compound	space group	case	method	lattice thermal conductivity within one 100 nm grain (a) [W/(m K)]	lattice thermal conductivity within one 100 nm grain (b) [W/(m K)]	lattice thermal conductivity within one 100 nm grain (c) [W/(m K)]
MnSbO4	Cmmm	calculated at 600 K	r²SCAN+U	9.8	3.7	22